DFT results

Task: estimate the r2SCAN result for the (1 0 0) surface plane of CaAgGe (Pnma) (remark: on (100), N next to Ca, H to Ca and Ge).
Answer: barrier to splitting adsorbed NH3 in r2SCAN 0.74 eV and transition-state energy for splitting NH3 in r2SCAN -0.22 eV

Task: estimate the r2SCAN result for Ni26Rh2Pt49Cd (P3).
Answer: density 17.19 g/cm³, energy above competing phases -2 meV/atom, cohesive energy 5.40 eV/atom and states at Fermi level 0.47 per eV per atom

Task: estimate the r2SCAN result for Cs2BeAlTiO4(AsO4) (Pc).
Answer: formation energy -2.56 eV/atom

Q: What does HSE06 give for K2Zr3N4Te (P4/nmm)?
A: The computed least direct gap is 0.84 eV and the computed band gap with spin-orbit coupling is 0.57 eV.

Task: estimate the r2SCAN result for Na3GaO2(O2) (P-1).
Answer: volume 13.6 Å³/atom

Q: What does r2SCAN+rVV10 give for RbSc4TiB8O2 (R-3m)?
A: The share of the equilibrium shape on its main form of face is 77 %, the elongation of the equilibrium shape is 1, the sphericity of the equilibrium shape is 0.53 and the formation energy of a 5 nm particle is -1.313 eV per atom.

Q: What does r2SCAN give for Ra2Hf6N9 (P-1)?
A: The bulk modulus is 131 GPa.

Q: What does r2SCAN give for Be3Hf2O7 (P-421m)?
A: The formation energy is -3.26 eV/atom.

Task: estimate the r2SCAN result for the (0001) surface plane of Ti13Sn8N7 (R3m).
Answer: adsorption energy of whole H2O in r2SCAN -0.11 eV

Q: What does r2SCAN give for Ti3HgC2 (P63/mmc)?
A: The density is 7.73 g/cm³, the energy above competing phases is -14 meV/atom, the cohesive energy is 5.77 eV/atom and the states at Fermi level is 0.34 per eV per atom.

Task: estimate the r2SCAN result for Ca2Cu3Be4Al3 (Cmmm).
Answer: shear modulus 63 GPa and Young's modulus 154 GPa

Q: What does HSE06 give for lautite (CuAsS)?
A: The computed band gap is 0.58 eV.

Q: What does PBEsol give for Hf4CdB6Bi (P3m1)?
A: The shear modulus is 74 GPa and the Young's modulus is 185 GPa.

Q: What does r2SCAN give for Heusler Ru2MnSi (Fm-3m)?
A: The density is 9.30 g/cm³, the cohesive energy is 5.69 eV/atom and the states at Fermi level is 0.49 per eV per atom.

Q: What does r2SCAN+rVV10 give for Rb3LiHf11Te24 (P-1)?
A: The energy above competing phases is 24 meV/atom.

Q: What does HSE06 give for zinc orthoborate (Zn3(BO3)2) (R-3c)?
A: The magnetic moment is 0.00 μB/atom.

Q: What does r2SCAN give for Ba5Al12SnO24 (P3)?
A: The bulk modulus is 83 GPa.

Q: What does r2SCAN give for Zr3W2C4 (P-3m1)?
A: The formation energy is -0.63 eV/atom.

Task: estimate the r2SCAN result for Tl2AlCl9 (C2221).
Answer: formation energy -1.15 eV/atom

Q: What does G0W0@r2SCAN (with r2SCAN's spin-orbit coupling added) give for Li6LaSb3 (R-3m)?
A: The computed least direct gap by G0W0 with spin-orbit coupling is 1.28 eV and the computed excess of the least direct gap over the band gap by G0W0 with spin-orbit coupling is 0.77 eV.

Q: What does QSGW give for K4ZnAs2 (R-3m)?
A: The computed band gap is 2.60 eV.

Q: What does r2SCAN+rVV10 give for the (21-30) surface plane of B8 magnesium telluride?
A: The surface energy is 0.60 J/m2.

Q: What does r2SCAN give for the (102) surface of TaSiAs (Pnma)?
A: The surface energy is 1.78 J/m2.

Task: estimate the HSE06 result for Na4Ge2Se (Fd-3m).
Answer: computed least direct gap 2.19 eV and computed band gap with spin-orbit coupling 2.09 eV